DFT results

With r2SCAN meta-GGA, we obtain for hexagonal SnAgTm [P6_3mc] a total e–ph coupling constant of 0.09, a partial λ of the lowest three phonon branches relative to λ_tot of 25 %, a superconducting T_c without 4f moments of 0.00 K, an anisotropic superconducting T_c neglecting 4f magnetic moments of 0.00 K, a phonon-enhanced Sommerfeld coefficient of 0.93 mJ/(K² mol of formula units) and a D(E_F) including both spins of 0.12 per eV per atom.
With r2SCAN meta-GGA, we obtain for hexagonal AlMgY [P-62m] a total e–ph coupling constant of 0.10, a partial λ of the lowest three phonon branches relative to λ_tot of 23 %, a SC transition temperature (Tc) of 0.00 K, an anisotropic T_c of 0.00 K, a phonon-enhanced Sommerfeld coefficient of 1.2 mJ/(K² mol of formula units) and a D(E_F) including both spins of 0.16 per eV per atom.